Calculated properties

We ran a mean-field microkinetic model on optB88-vdW//rev-vdW-DF2 (worse than guessing on published processes) on thermal ALD of TiN on N/Ti-terminated TiN(100) from Ti(CH3)2Cp2, then NH3 (doses: 10 Pa for 2 s then 100 Pa for 10 s, with 5 s purges) (remark: this model missed its lab check; the model lacks some of a nitride's states, so a lack of growth may be false; the model has no sink for the precursor's carbon, so any that stays limits growth; no sign that the precursor is stable) and found that its highest temperature of the ALD window (scanned from 50 to 400 °C) is 325 °C.